AsPO5 (space group C2/c, no. 15) / r2SCAN+rVV10 / total magnetic moment per atom 0.0 Bohr magnetons per atom
Sc8ThGe2S8 (space group C2) / r²SCAN / total magnetic moment per atom 0.0 Bohr magnetons per atom
ordered Cd0.75Zn0.25 (space group P6_3/mmc, no. 194) / r2SCAN+rVV10 / total magnetic moment per atom 0.0 Bohr magnetons per atom
ScHf2ZrC2N2 (space group R3m, no. 160) / r²SCAN / total magnetic moment per atom 0.0 Bohr magnetons per atom
SnWO4 (space group Pnna) / r²SCAN / total magnetic moment per atom 0.0 Bohr magnetons per atom
W2P (space group P4/nmm) / vdW-DF-cx / total magnetic moment per atom 0.0 Bohr magnetons per atom
cubic KZnF3 / PBEsol / total magnetic moment per atom 0.0 Bohr magnetons per atom
NiMn3O8·4H2O (space group P-1, no. 2) / r2SCAN+rVV10 / total magnetic moment per atom 0.0 Bohr magnetons per atom
Ba2ScInSe5 (space group Cmc2_1, no. 36) / r2SCAN+rVV10 / total magnetic moment per atom 0.0 Bohr magnetons per atom
CsRhAuGe2 (space group F222, no. 22) / r²SCAN / total magnetic moment per atom 0.0 Bohr magnetons per atom
GaO (space group Pbca, no. 61) / r²SCAN / total magnetic moment per atom 0.0 Bohr magnetons per atom
Nb2Te (space group P4/nmm, no. 129) / r2SCAN+D4 / total magnetic moment per atom 0.0 Bohr magnetons per atom
In7GeCAs7S32 (space group P1, no. 1) / r2SCAN+rVV10 / total magnetic moment per atom 0.0 Bohr magnetons per atom
Pt6CuPb (space group Fm-3m) / r2SCAN+rVV10 / total magnetic moment per atom 0.0 Bohr magnetons per atom
Sr7Cu24CdO32 (space group Cmmm, no. 65) / r2SCAN+U / total magnetic moment per atom 0.0 Bohr magnetons per atom
UAl2Si (space group P4/mmm, no. 123) / r²SCAN / total magnetic moment per atom 0.0 Bohr magnetons per atom
CdSc4Hf(AsO4)6 (space group C2, no. 5) / r²SCAN / total magnetic moment per atom 0.0 Bohr magnetons per atom
RbNdS2 (space group R-3m, no. 166) / r²SCAN (remark: 4f moments left out) / total magnetic moment per atom 0.0 Bohr magnetons per atom
Na2Ga2ThSi3O12 (space group I4_1/acd, no. 142) / r²SCAN / total magnetic moment per atom 0.0 Bohr magnetons per atom
SrIr8O20 (space group P-42_1m, no. 113) / r²SCAN / total magnetic moment per atom 0.0 Bohr magnetons per atom
CoSn-type FeSn / r²SCAN / total magnetic moment per atom 1.2 Bohr magnetons per atom
Zn3(BO3)F3 (space group P6_3/m, no. 176) / r²SCAN / total magnetic moment per atom 0.0 Bohr magnetons per atom
Al14Si3N18 (space group P3m1, no. 156) / r²SCAN / total magnetic moment per atom 0.0 Bohr magnetons per atom
chalcopyrite BeSiAs2 / HSE06+D3 / total magnetic moment per atom 0.0 Bohr magnetons per atom